[RPBE] diffusion of O along the Σ9 (114)[11̄0] symmetric tilt grain boundary of fcc Cu (remark: the same calculation in r2SCAN missed its lab check): activation energy including any defect formation (along [1-10]) = 0.37 eV, activation energy including any defect formation (along [22-1]) = 0.90 eV, activation energy in the easiest direction minus the bulk's = -0.10 eV, activation energy in the easiest direction minus the bulk's, plus the segregation energy = -0.66 eV
[r²SCAN ΔSCF on r²SCAN+rVV10 geometries] In₂O₃(111) (bixbyite, clean surface), Cl atom (in Cl3Zr; bonded to Zr) of reacted ZrCl4 (split into Cl3Zr (on In and O) and Cl (on In)), adsorption density 0.56 nm⁻² (remark: its lab check passed, but had no case like this; other products may be lower): core-level Cl 2p3/2 binding energy (from the vacuum level of the adsorbate-free surface, calibrated to one measured line) = 203.64 eV
[hybrid DFT (HSE06)] V_In–H complex near the a-HfO₂/a-In₂O₃ interface, distance from interface 1 into the amorphous In₂O₃: 0.8 Å (remark: one site in one model; this method missed its lab check): isotropic O-17 hyperfine coupling of the atom with the most spin (charge state -1) = -53.9 MHz
[DFT (r2SCAN)] substitutional Mg on the Ta site in amorphous Ir₄₅Ta₅₅, averaged over the different sites (remark: not checked against measurements; a learned potential made the glass; only 2 sites gave a value): substitution energy (against bulk Mg and bulk Ta) = 0.91 eV
[r²SCAN+rVV10//rev-vdW-DF2] reaction Cu(hfac)(cod)* → Cu(cod)* + hfac* on Al-terminated θ-CuAl2(001) precovered with 1.6 CH3CH(CH2)CH3 per nm², 1.83 nm² cell, cod: 1,5-cyclooctadiene, hfac: hexafluoroacetylacetonate (remark: the same calculation in rev-vdW-DF2 missed its lab check on clean surfaces' barriers; the surface itself rearranges; an adsorbed state may be short-lived; it may split as it lands; the layer has a lower arrangement that the search missed; the layer rearranges into a lower form than its reference; no saddle was found on the path): energy of the proposed path's top above the adsorbed reactant = 0.19 eV
[HSE06 (relaxed in HSE06)] amorphous indium zinc oxide (In:Zn = 5:1 in atomic ratio) with interstitial oxygen, at a site where it sits at charge 0 as a peroxide ion, one O bonded to Zn at 2.02 and 2.04 Å and In at 2.26 Å, the other O to In at 2.14 and 2.15 Å (remark: a learned potential made the glass; not checked against measurements, and a related check on crystals missed; one site in one model; includes a lasting rearrangement of the glass): transition level below conduction band (0/-1) = 0.78 eV, transition level below conduction band (-1/-2) = 0.32 eV, transition level above valence band (0/-2) = 1.42 eV, transition level above valence band (0/-1) = 1.19 eV, transition level above valence band (-1/-2) = 1.65 eV
[PBEsol on r²SCAN geometries] single interstitial Co atom in a-GeS₂, E_F = E_CBM − E_g/2 (remark: not checked against measurements; a learned potential made the glass; the guest binds to a flaw of the glass in some cells; this method may prefer other sites): most stable charge state = 0.00 e
[r²SCAN with half a core hole] amorphous In-Ga oxide (In:Ga = 1:2), O atom (neighbours Ga at 1.92 Å (which has 4 O), In at 2.05 Å (5 O), In at 2.14 Å (6 O)), defect-free, quenched sample 2, 1 eV broadening, energy scale calibrated to ZnO's measured peak (remark: such values missed their lab check; a learned potential made the glass): onset of the O K-edge absorption (where the cross-section reaches 0.25 Mb) = 531.43 eV, centroid of the O K-edge absorption (over 528 to 548 eV) = 538.86 eV, peak energy of the O K-edge absorption (1st of 4 peaks) = 534.3 eV, peak energy of the O K-edge absorption (2nd of 4 peaks) = 536.7 eV, peak energy of the O K-edge absorption (3rd of 4 peaks) = 539.4 eV, peak energy of the O K-edge absorption (4th of 4 peaks) = 544.4 eV
[r²SCAN+rVV10] ferroelectric o-phase (Pca21) Hf₀.₅Zr₀.₅O₂ (001) layer between two grounded O-terminated RuO₂ (100) contacts, 8 cation planes thick, ordered alloy, rutile RuO2 strained to fit the film, abrupt single-domain model, polarization counted from cubic fluorite, with 1/2 O added and 1/2 H added for each outermost cation at its top interface, polarized toward the top interface (remark: not checked against measurements; sensitive to spin): out-of-plane electric field in the film (negative if it opposes the polarization) = 0.8 MV/cm
[DFT (r2SCAN)] TaB2 in P6/mmm, Na migration by the vacancy mechanism, on Ta's site, paired with a vacancy of Ta (remark: not checked against measurements; the ideal crystal is unstable in this method; a structure wasn't relaxed in its final electronic state): solute-vacancy binding energy (positive if they attract) = 0.00 eV
[r²SCAN + one-dimensional multiphonon theory with HSE06 coupling] diamond cubic Si in Fd3̄m, Au_Si-Ge_Si complex, net spin moment: 2 μB for charge +1, 3 μB for charge 0 (remark: the spin is unsure; from an extrapolated curve; such values missed their lab check badly, and real capture can be far faster): direct multiphonon capture cross-section at 300 K (hole capture at charge 0) = 4.9e-15 cm²
[PBEsol + transition-state theory with r²SCAN vibrations] LuSi in Cmcm, interstitial Lu (remark: the same calculation in r2SCAN missed its lab check on diffusion in compounds; its lowest form is Lu on Si's site plus Si interstitial): log10 of the defect's own diffusion coefficient in cm²/s at 300 °C (along a) = -11.4
[HSE06 on r²SCAN geometries] a-In-Ga-O (cation ratio In:Ga = 1:1), O atom (neighbours Ga at 1.84 Å (which has 4 O), Ga at 1.88 Å (3 O), In at 2.17 Å (6 O); 2.49 Å from the defect) at an O vacancy (charge 0; the missing O was bonded to 1 In and 2 Ga; nearest metals Ga at 1.5 Å, In at 1.6 Å, Ga at 2.6 Å, Ga at 3.3 Å and In at 3.4 Å) (remark: such values missed their lab check; a learned potential made the glass): quadrupole coupling C_Q of ¹⁷O = 6.27 MHz, field-gradient asymmetry η = 0.14
[ωB97M-V/C-PCM//B3LYP-D4] the aqueous cleavage of the Si-N bond of Si(OH)3-N(SiH3)2 (a cluster model of silicon nitride) by water (helped by acetic acid), 3 further explicit waters, etchant at 1 mol/L, associative path (remark: this method missed its lab check): Gibbs energy of the reactant complex relative to the separated reactants (25 °C) = 12.3 kJ/mol, Gibbs energy of the first transition state relative to the separated reactants (Si-O forms, 25 °C) = 82.9 kJ/mol, Gibbs energy of the intermediate relative to the separated reactants (adduct, 25 °C) = 56.5 kJ/mol, Gibbs energy of the product complex relative to the separated reactants (25 °C) = -7.1 kJ/mol
[LC-ωPBE-D3(BJ)/SMD//B3LYP-D4] the aqueous cleavage of the Hf-O bond of Hf(OH)3-OHf(OH)3 (a cluster model of HfO2) by HF2⁻, 6 further explicit waters, etchant at 1 mol/L, a path on which the metal first binds the new group (remark: this method missed its lab check; includes the metal's uptake of water; the metal may hold too few waters; forms with a further bridge, which can be much lower, were left out): Gibbs energy of the product complex relative to the separated reactants (25 °C) = -177.4 kJ/mol
[r²SCAN on r²SCAN+rVV10 geometries] pristine Ir(111), C atom (in C2H5Ga; bonded to 3 H and C) of reacted GaEt3 (split into C2H5Ga (on Ir) and 2 × C2H5 (on Ir)), adsorption density 0.98 nm⁻² (remark: other products may be lower; a charge-transfer final state, so the main line may lie higher): Bader charge of C (with the core hole, counting its charge) = -1.09 e, adsorbate's gain of Bader electrons with the core hole (which overstates the charge transfer) = 0.66
[transition-state theory on RPBE//r²SCAN+rVV10] OH-functionalized amorphous InGaZnO₄ (6.9 groups/nm²), reaction OH* + NH3 → NH2* + H2O (surface group's replacement), in-plane supercell area of 1.16 nm² (remark: not checked against measurements; a higher saddle may lie on the way; one patch of a glass that a learned potential made; the barrier may be largely the molecule's release from another site): log10 of the rate constant of crossing the barrier in s⁻¹ (from the adsorbed state, 400 °C) = 4.8
[DFT (r2SCAN)] a-In–Ga–Zn–O with cation ratio In:Ga:Zn = 5:1:3, O atom (bonded to 3 In and 1 Ga; to 1 In and 2 Ga without the defect; 2.55 Å from the defect) at interstitial H (charge -1; as H on metal; nearest metals Zn at 1.7 Å, Zn at 1.9 Å, In at 2.3 Å, Ga at 2.4 Å and Zn at 3.1 Å) (remark: not checked against measurements; a learned potential made the glass; usually not the lowest form at this charge; without the cell's charged background, about 0.2 eV higher per unit of positive charge; with the core hole its sign may differ): initial-state O 1s binding-energy shift (relative to its element's mean in the defect-free film) = -0.34 eV, initial-state O 1s binding-energy shift (relative to the same atom without the defect) = -0.07 eV
[r²SCAN on HSE06 geometries] 4H-SiC in P6₃mc, Mg_Si-Fᵢ complex, 4H polytype, charge +1, spin 1, on the quasi-cubic site of Si, about Cs symmetry, nucleus: C with 4 Si at 1.88 to 1.90 Å, 2.82 Å from the atom with the most spin, mean of 2 alike: net spin on the atom (in its Voronoi cell) = 0.060 electrons
[r²SCAN+rVV10] isolated Hf atom on substrate-free 1H-MoTe₂ single layer with a through-thickness Te divacancy, one Te atom missing from each face at the same lateral site (remark: not checked against measurements; the saddle is unconfirmed; leaving the opening costs more; at its deepest site the atom has taken the place of one Mo, which it pushed off): barrier to pass through the sheet from its deepest site = 1.11 eV
[HSE06 on r²SCAN+rVV10 geometries] polar o-HfO₂ with 6.25% of the cations replaced by Ba and 3.12% of the O sites left vacant as compensation, (001) thin film, +2% epitaxial strain, one Hf₃₀Ba₂O₆₂ SQS supercell, lowest unconstrained path found for ferroelectric switching of 32 f.u. (remark: not checked against measurements): switching barrier = 22.7 meV per formula unit
[LAK on r²SCAN geometries] a-In–Ga–Zn–O with cation ratio In:Ga:Zn = 3:1:2, O atom (bonded to 2 In, 1 Ga and 1 Zn; 2.83 Å from the defect) at an O vacancy holding two H (charge 0; as two H on metals; the missing O was bonded to 4 In; nearest metals In at 2.1 Å, In at 2.2 Å, In at 2.5 Å, In at 2.5 Å and Ga at 3.6 Å) (remark: such values missed their lab check; a learned potential made the glass): quadrupole coupling C_Q of ¹⁷O = -2.20 MHz
[LC-ωPBE-D3(BJ)/SMD//B3LYP-D4] reaction of HBr with AlCl₂(H₂O)–AsH₂ (model compound for AlAs) that cleaves the Al–As linkage in aqueous solution, 3 additional H2O treated explicitly, pre-associated etchant at 1 mol dm⁻³, initial addition of the new group to the metal as an alternative to the lowest route found (remark: this method missed its lab check; the metal has fewer neighbors than in many solids, so may react far more easily than its film; the metal may hold too few waters; ωB97M-V's barriers on metals are below measured ones): Gibbs energy barrier at 25 °C (largest rise from the reactants or any minimum reached first) = 46.5 kJ/mol
[RPBE on r²SCAN geometries] PtAl2 in Fm-3m, Y migration by the vacancy mechanism, on Al's site, paired with a vacancy of Al, rich limits set by the pure elements or spontaneous vacancies, ignoring other compounds (remark: the same calculation in r2SCAN missed its lab check; may not be converged with the cell's size; diffusion in real samples may be far faster): activation energy of diffusion with equilibrium vacancies (Pt-rich) = 1.15 eV, activation energy of diffusion with equilibrium vacancies (Al-rich) = 2.47 eV
[PBEsol (partly with r²SCAN force constants) + T-matrix] beta-Ga₂O₃ in C2/m, Sb_Ga defect, neutral defect on the octahedrally coordinated Ga site (remark: not checked against measurements): lowest resonant phonon-scattering frequency (sharp or broad, from the scattering phase shifts) = 1.6 THz
[HSE06//r²SCAN+rVV10] F-covered α-quartz SiO₂(0001) (9.7 F nm⁻²) with 4.2 HF nm⁻² adsorbed, surface area of 1.44 nm² per cell (remark: a rebuilt layer, which a real surface needn't reach): shift of the vacuum level from the unmodified surface (against the potential deep in the slab) = 0.06 eV
[RPBE] O diffusion along the bcc Nb Σ3[11̄0](112) STGB (remark: the same calculation in r2SCAN missed its lab check): segregation energy from its most stable site in bulk Nb (negative if bound) = -0.24 eV
[DFT (r2SCAN)] a-In–Ga–Zn–O with cation ratio In:Ga:Zn = 2:1:1, O atom (bonded to 1 In and 2 Ga; 3.27 Å from the defect) at interstitial H (charge -1; as a hydroxyl; nearest metals Ga at 2.4 Å, In at 2.5 Å, Ga at 2.7 Å, Zn at 2.7 Å and In at 2.7 Å) (remark: not checked against measurements; a learned potential made the glass; metals trap two of the electrons, and in HSE06 such forms are almost never as stable as charge +1; includes a lasting rearrangement of the glass; without the cell's charged background, about 0.2 eV higher per unit of positive charge; with the core hole its sign may differ): initial-state O 1s binding-energy shift (relative to its element's mean in the defect-free film) = -0.35 eV, initial-state O 1s binding-energy shift (relative to the same atom without the defect) = -0.17 eV
[RPBE on r²SCAN geometries] single interstitial W atom in a-Ru₅₀Ti₅₀, relaxed from the largest voids, site-averaged (remark: not checked against measurements; a learned potential made the glass): solution energy (against bulk W) = 0.92 eV, solution energy at the easiest hop's saddle (against bulk W) = 1.94 eV
[harmonic transition-state theory on RPBE//rev-vdW-DF2] the reaction SiH2Cl2* → SiHCl2* + H* on Si-terminated tetragonal WSi2(112) precovered with 14.5 Si per nm², 1.24 nm² cell (remark: the surface itself rearranges; the layer rearranges into a lower form than its reference; the search may have missed a lower arrangement of the layer): log10 of the reaction probability per collision from the gas (300 °C) = -8.1
[hybrid DFT (HSE06)] cubic C in Fd3̄m, Mg_C-Si_C complex, charge -1, spin 1/2, about Cs symmetry, nucleus: C with 4 C at 1.55 to 1.58 Å, 2.56 Å from the atom with the most spin, mean of 2 alike: isotropic ¹³C hyperfine coupling a = 17.1 MHz, axial ¹³C hyperfine coupling b (A∥ = a + 2b) = 1.51 MHz, net spin on the atom (in its Voronoi cell) = 0.012 electrons, net s spin on the atom (in its PAW sphere) = 0.002 electrons, net p spin on the atom (in its PAW sphere) = 0.007 electrons
[hybrid DFT (HSE06)] ordered Hf₀.₅Zr₀.₅O₂ in Pc, Ga_Hf-Ta_Hf complex, polar orthorhombic phase, Hf and Zr in alternate (001) planes, charge +1, spin 1/2, about C1 symmetry, nucleus: Zr with 7 O at 2.01 to 2.35 Å, 2.35 Å from the atom with the most spin (remark: a lower, rearranged state exists; the isotropic part is numerically unsure by about 3 MHz; the isotropic part lacks core polarization): principal ⁹¹Zr hyperfine value (smallest in size) = 4.40 MHz, principal ⁹¹Zr hyperfine value (middle in size) = 5.30 MHz, principal ⁹¹Zr hyperfine value (largest in size) = 5.81 MHz